At the DFT-HSE06 level, substitutional Pt (Pt_{Si}) in Si (charge +1, spin 1/2, about C3v symmetry, nucleus: Pt with 4 Si at 2.36 to 2.37 Å, part of the defect, 2.37 Å from the atom with the most spin) shows a net spin within the atom's Voronoi cell of 0.201 electrons, a s-orbital spin population in the atom's PAW sphere of -0.001 electrons, a p contribution to the site's PAW-sphere spin magnetisation of 0.028 electrons and a d-orbital spin population in the atom's PAW sphere of 0.046 electrons.